DFT results

| Formula | Symmetry | System | Theory | Remark | Result |
|---|---|---|---|---|---|
| Al3Sc | Pm-3m | (100) surface, outer planes as cut: Al2/AlSc/Al2/AlSc at depths of 0.0/2.0/4.1/6.1 Å | rev-vdW-DF2 | not checked against measurements | work function φ 4.46 eV |
| amorphous HfO₂ capacitor with TiN(001) electrodes and 5.2 excess O atoms per nm² | - | interstitial Cl (2.3 Å into the amorphous HfO2 from the electrode's outer plane; nearest its centre are Cl at 0.0 Å, Ti at 2.4 Å and Hf at 2.6 Å) in a stack | PBEsol on r²SCAN geometries | atoms' shifts narrowly missed their lab check; one small model of the interface; the stack has a lower, rebuilt form; includes a wider rearrangement of the stack | defect-induced initial-state ΔEB(Ti 2p) for one atom at a distance of 2.4 Å from the defect center 0.17 eV; defect-induced initial-state ΔEB(Hf 4f) for one atom at a distance of 2.6 Å from the defect center -0.43 eV; defect-induced O 1s core-level binding energy shift (initial-state approximation, single atom at 3.0 Å from the defect centre, 3rd highest in value of 3 groups there) -0.49 eV; initial-state ΔBE(O 1s) due to the defect (single atom, 2nd highest ΔBE of 3 site types 3.0 Å from defect center) 0.00 eV; defect-induced ΔEB(O 1s) (initial state, one atom 3.0 Å from the defect center, highest of 3 distinct values there) 0.09 eV; initial-state ΔBE(O 1s) due to the defect (single atom, lower ΔBE of 2 site types 3.1 Å from defect center) -0.50 eV |
| amorphous InGaZnO4 (cooled at 3 K/ps) | - | In atom (neighbours O at 2.04, 2.09, 2.12, 2.17 and 2.22 Å; H at 2.45 Å; nearest metal Zn at 2.91 Å; 2.45 Å from the defect) at interstitial H (charge 0; as H on metal; nearest metals Zn at 1.7 Å, In at 2.4 Å, Ga at 2.5 Å, Ga at 2.6 Å and In at 3.0 Å) | HSE06 on r²SCAN geometries | a learned potential made the glass; this form is never the stable one in HSE06 | integrated s spin density within the atom's PAW sphere -0.005 electrons; p-orbital spin population in the atom's PAW sphere -0.006 electrons; d-orbital spin population in the atom's PAW sphere 0.001 electrons |
| gas-phase dissociation Ta(NtBu)(NEtMe)3 → Ta(NtBu)(NEtMe)2 + NEtMe | - | - | B2GP-PLYP-D3(BJ)//ωB97X-D3(BJ) | not checked against measurements | bond dissociation energy at 0 K 4.15 eV |
| Y,Nb-codoped polar orthorhombic ZrO₂ (Pca2₁) with 6.25% Y and 6.25% Nb on the cation sites | - | cell and ions relaxed to zero stress, single Zr₂₈Y₂Nb₂O₆₄ SQS cell | r²SCAN+rVV10 | - | mean Y charge state from Bader partitioning, positive for electron loss 2.25 e; mean Zr charge state from Bader partitioning, positive for electron loss 2.69 e; mean Nb charge state from Bader partitioning, positive for electron loss 2.88 e; mean O charge state from Bader partitioning, positive for electron loss -1.34 e |
| gas-phase ion-pair formation e⁻ + RhCp(CO)(NMe3) → Rh(CO)(NMe3)⁺ + Cp⁻ + e⁻ | - | - | PBE0-D3(BJ)//ωB97X-D3(BJ) | not checked against measurements; a ground state's spin is unsure | thermochemical onset at 0 K 7.72 eV |
| gas-phase ligand exchange Pt(CH3)2(cod) + Si2H6 → PtH(CH3)(cod) + CH3SiH2SiH3 | - | cod: 1,5-cyclooctadiene | ωB97X-D3(BJ) | - | Pt-H distance (new bond, first product) 1.59 angstrom; Mayer bond order of the new Pt-H bond in the first product 0.92; q_Pt (Hirshfeld, product 1) 0.27 e; length of the newly formed Si–C bond in the second product 1.88 angstrom; Si-C Mayer BO (bond formed, product 2) 1.11; Hirshfeld charge of the reaction-site Si atom in the second product 0.23 e |
| amorphous InGaZnO_x (In/Ga/Zn molar ratio 4/2/3) | - | O atom (bonded to 2 In and 2 Zn; to 2 In and 1 Zn without the defect; 3.38 Å from the defect) at an O vacancy (charge +2; the missing O was bonded to 2 In, 1 Ga and 1 Zn; nearest metals In at 2.0 Å, Zn at 2.3 Å, Ga at 2.3 Å, In at 2.7 Å and In at 3.4 Å) | HSE06 on r²SCAN geometries | such values missed their lab check; a learned potential made the glass; the structure isn't a minimum in HSE06 | ¹⁷O QCC (C_Q) 2.87 MHz |
| amorphous oxide of Ga and Zn in the atomic ratio 1:2 | - | Zn atom (bonded to 4 O; to 5 O without the defect; 2.04 Å from the defect) at an O vacancy holding one H (charge -1; as H on metal; the missing O was bonded to 1 Ga and 3 Zn; nearest metals Zn at 1.5 Å, Zn at 1.6 Å, Zn at 1.8 Å, Zn at 2.0 Å and Zn at 3.3 Å) | LAK on r²SCAN geometries | such values missed their lab check; a learned potential made the glass; metals trap two of the electrons, and in HSE06 such forms are almost never as stable as charge +1 | nuclear quadrupole coupling constant C_Q of ⁶⁷Zn 16.3 MHz |
| Sc substituting for Hf at the 180° domain wall on (010) in ferroelectric orthorhombic (Pca2_1) Hf₀.₅Zr₀.₅O₂ | - | cations ordered in alternating (001) layers, Pbca-type wall reversing the tetragonal pattern but keeping polar-layer registry, q = -1 defect on the (0, 0, 0) site of the paraelectric parent cell, one per 53 Å² of wall, switching path with O going through the cation plane | HSE06 on r²SCAN+rVV10 geometries | not checked against measurements | energy barrier for moving the defect-free domain wall over the same wall area 0.849 eV |
| amorphous SiO₂ with 4.1 OH/nm² | - | reaction O-H* + SiMe3(NEt2) → O-SiMe3* + HNEt2 (first ligand exchange), 1.45 nm² simulation cell | rev-vdW-DF2//r²SCAN+rVV10 | r2SCAN+rVV10 missed its lab check on barriers; a higher saddle may lie on the way; one patch of a glass that a learned potential made; the reference surface relaxed to a lower form; the saddle covers only a later part of the step | activation energy from the start of the reaction path 0.69 eV; ETS − E(separated reactants) -0.60 eV; barrier for the back reaction of the adsorbed products 0.86 eV; energetic span of the reaction path, desorption included (largest rise from any state to a later one) 0.69 eV |
| AlN | - | point defect Zr(Al), spin magnetic moments of 0 and 1 μB in charge states +1 and 0, respectively | r²SCAN + one-dimensional multiphonon theory with HSE06 coupling | from an extrapolated curve; other routes probably dominate; such values missed their lab check badly, and real capture can be far faster | direct MPE electron capture cross section at 300 K (initial charge +1) 8.3e-16 cm² |
| wurtzite AlN with Ga on 4.17% of the cation sites and Lu on 4.17% of the cation sites | - | stress-free, one quasi-random Al44Ga2Lu2N48 cell | r²SCAN+rVV10 | this method missed its lab check | square of the thickness-mode electromechanical coupling factor kt 7.2 % |
| the gas-phase dissociative electron attachment e⁻ + GeMe(NMe2) → GeMe + NMe2⁻ | - | - | CCSD(T)//ωB97X-D3(BJ) | not checked against measurements | thermochemical onset at 0 K 2.88 eV |
| aqueous Ge(SiH₃)(OH)₂-SiH₃ + F⁻ reaction (Ge–Si cleavage, SiGe cluster model) | - | 3 added explicit waters, c(etchant) = 1 mol/L, along the associative path | ωB97M-V/C-PCM//B3LYP-D4 | this method missed its lab check | Gibbs free energy change from the separated reactants to the product complex at 25 °C -8.1 kJ mol⁻¹ |
| the aqueous equilibrium [Sc(H2O)7]³⁺ + NH3 ⇌ [Sc(NH3)(H2O)7]³⁺ | - | - | PBE0-D3(BJ)/SMD//B3LYP-D4 with 12 explicit outer waters | the same calculation in ωB97M-V/SMD missed its lab check; the method's mean absolute error on like measurements is 2.2 log units | lg K for complex formation at 25 °C -0.2 |
| Co | P6₃/mmc | C atoms dispersed at random in the lattice interstices, 6.2 per 100 host sites, ferromagnetic initial configuration | PBEsol | - | N(EF) 0.88 states/(eV atom) |
| polar orthorhombic (Pca21) Hf0.5Zr0.5O2 with Ti on 6.25% of the cation sites | - | (001) film at -1% biaxial strain, one quasi-random Hf15Zr15Ti2O64 cell, uniform polarization reversal with the polar and spacer layers swapping roles | r²SCAN+rVV10 | - | V/N_cation at the transition state 32.80 Å^3; calculated band gap (at the transition state) 3.54 eV |
| gas-phase dissociative ionization e⁻ + MoO2Cl(OEt) → MoO2Cl + OEt⁺ (rearranged) + 2 e⁻ | - | - | r²SCAN-D4//ωB97X-D3(BJ) | not checked against measurements | thermochemical onset at 0 K 10.63 eV |
| ceria (CeO2) | Fm-3m | La on Ce's site | HSE06 | less sure for a partly filled d or f shell; r2SCAN misplaces the host's 4f levels; the host's gap may be too narrow; not checked against measurements | (+3/+2) defect level above the top of the valence band 0.47 eV; (+3/+2) defect level below the bottom of the conduction band 3.16 eV; (+2/+1) defect level above the top of the valence band 0.89 eV; (+2/+1) defect level below the bottom of the conduction band 2.74 eV; (+1/-1) defect level above the top of the valence band 1.10 eV; (+1/-1) defect level below the bottom of the conduction band 2.53 eV |
| Pca2₁ ZrO₂ with 9.38% Ti on the cation sites | - | cell and ions relaxed to zero stress, single Zr₂₉Ti₃O₆₄ SQS cell, single-domain state, 1 along the long axis, 3 along P measured from the fluorite phase | PBEsol | not checked against measurements | d33 -4.8 pm/V; d31 -12.8 pm/V; d32 -4.4 pm/V; d15 -8.4 pm/V; d24 7.1 pm/V; film piezoelectric modulus d33,f under substrate clamping, along c -8.13 pm/V |
| monoclinic HfO2 | P21/c | W on Hf's site next to interstitial H, in its lowest form at each charge | r2SCAN | the supercell may bias an open shell's anisotropy; not checked against measurements | rate of change of formation energy with (001) in-plane biaxial tensile strain at charge 0 -20 meV/%; slope of defect formation energy vs. axial tensile strain, uniaxial stress in the [100] direction, q = 0 14 meV/% |
| amorphous InGaZnO_x (In/Ga/Zn molar ratio 1/1/2) | - | O atom (bonded to 1 In, 1 Ga and 2 Zn at 1.89 to 2.29 Å), defect-free quenched configuration #1 | HSE06 on r²SCAN geometries | such values missed their lab check; a learned potential made the glass | ¹⁷O QCC (C_Q) 4.56 MHz |
| a Ga dangling bond (backed by three N) near the interface of SiO2 on the polar faces of GaN | - | 0.7 Å into the GaN from interface 1, the Ga face, (0001), of GaN against SiO2, total charge 0, reaction: among the atoms of Ga• + HF, a step that breaks Ga-O, Ga-F, Ga-O and O-H and forms Ga-F and H-H | HISS | one path at one site in one model; an end point may not be fully relaxed; may include a change elsewhere in the stack; not checked against measurements | EFS relative to neutral DB + HF(g) -0.76 eV; reaction energy ΔEr with non-interacting reactants and non-interacting products 0.48 eV |
| bare W(110) | - | reaction BuCCH → C6H9* + H* (by C-H scission; BuCCH = 1-hexyne), 1.13 nm² cell | r²SCAN+rVV10 | - | Bader partial charge on the reacting W atom in the transition-state structure 0.46 e; Bader partial charge on the reacting C atom in the transition-state structure -0.89 e; Bader partial charge on the reacting H atom in the transition-state structure -0.13 e |
| Pd in place of one Ti atom 4.7 Å below the Si-terminated C54-TiSi2(111) surface | - | axes a < b < c | rev-vdW-DF2 | this method missed its lab check on pure metals; the clean surface is partly reconstructed | substitution energy of Pd for Ti relative to bulk Pd and bulk Ti 1.64 eV |
| gaseous CoF2(OH) | - | name: difluoro(hydroxo)cobalt | B2GP-PLYP-D3(BJ)//ωB97X-D3(BJ) | not checked against measurements; a ground state's spin is unsure | adiabatic ionisation energy 11.61 eV |
| bare Ru(0001) surface | - | ordered monolayer of the alkyne C8H6 (R-C≡CH → RCC* + ½ H2, R = phenyl), molecules packed at 3.17 per nm², 1 to a cell | rev-vdW-DF2 | this kind of calculation missed its lab check; such tilts were far too large | angle between the chain axis and the surface normal 38 ° |
| Cu₂O(100) (native Cu oxide model, 5.6 bridging OH/nm²) vs. methylated a-SiO₂ (SiOCH model, 2.8 Si-CH₃/nm² and 1.4 OH/nm²) | - | initial uptake of bis(ethylcyclopentadienyl)ruthenium after the inhibitor acetic acid (100 Pa; a layer with a one-molecule gap in each cell wherever it stays, which leaves SiOCH with none), 10 Pa precursor partial pressure | transition-state theory on rev-vdW-DF2//r²SCAN+rVV10 (no better than guessing on published processes) | this method missed its lab check on sticking probabilities; first steps on ideal surfaces, not a film's selectivity; one patch of a glass that a learned potential made; the slab may have a lower form; this approach missed its lab check on selectivity; uptake on SiOCH may be too high; uptake on oxidised Cu may be too low | orders of magnitude in uptake-rate ratio, oxidized Cu over SiOCH, at 250 °C -0.7; orders of magnitude in uptake-rate ratio, oxidized Cu over SiOCH, at 350 °C -1.2 |
| hydroxylated bixbyite In2O3(111), with 3.4 bridging OH per nm² | - | reaction O-H* + Si2Cl6 → O-Si(SiCl3)Cl2* + HCl (first ligand exchange; SiCl3 = trichlorosilyl), 1.78 nm² cell | r²SCAN+rVV10 | - | zero-point energy correction to the adsorption energy before reaction 0.07 eV |
| GaSb | - | point defect Al(Ga), neutral defects at 1e20 cm⁻³ | PBEsol (partly with r²SCAN force constants) + T-matrix and Boltzmann transport | the same calculation in r2SCAN missed its lab check; the host's gap nearly or wholly closes in this functional | lattice thermal conductivity (T = 300 K, boundary mean free path Λb = 20 nm) 3.92 W/m-K; lattice thermal conductivity (T = 300 K, boundary mean free path Λb = 100 nm) 8.64 W/m-K; lattice thermal conductivity (T = 300 K, boundary mean free path Λb = 1000 nm) 17.6 W/m-K |
| normal Hf-O bond near the interface of a-HfO₂ on a-In₃GaZn₂O₈ | - | 0.8 Å into the amorphous HfO2 from interface 1, total charge 0, reaction: Hf-O + H2 → Hf-H + H-O | HISS + transition-state theory with a kT/h prefactor | one path at one site in one model; not checked against measurements | log10 of the ZPE-corrected forward rate constant in s⁻¹ at 125 °C 6.2; log10 of the ZPE-corrected forward rate constant in s⁻¹ at 400 °C 9.2; log10 k_−1 (k_−1 in s⁻¹, reverse step, ZPE-corrected) at 125 °C 8.1; log10 k_−1 (k_−1 in s⁻¹, reverse step, ZPE-corrected) at 400 °C 10.3 |